First-principles data

compound, symmetry, system, theory, remark, result
Pt4CuZn3, "I4/mmm, no. 139", -3% equibiaxial strain in (110), PBEsol, -, "near-Fermi-level density of states (DOS, window half-width ≈ 0.2 eV) 0.268 states/eV per atom; E_strained − E_unstrained 26.27 meV/atom; average in-plane stress (tensile positive) -9.962 GPa"
BeCu2I4, I-42m, -, PBEsol, -, elastic tensor component C13 23.24 GPa; elastic tensor component C33 40.64 GPa; elastic tensor component C44 21.22 GPa; Poisson's ratio from the Hill-averaged bulk and shear moduli 0.278; vL (polycrystal) 2.928 km/s; aggregate shear-wave velocity VS 1.623 km/s
CrCo3, "P63/mmc, no. 194", -, PBEsol, -, average volume per atom 10.1 A^3/atom
HfTi2Mo2N5, "R3m, no. 160", -, SevenNet-l3i5 (machine-learned potential), without LO-TO splitting, highest phonon wavenumber at q = 0 (without LO–TO splitting) 573 cm^-1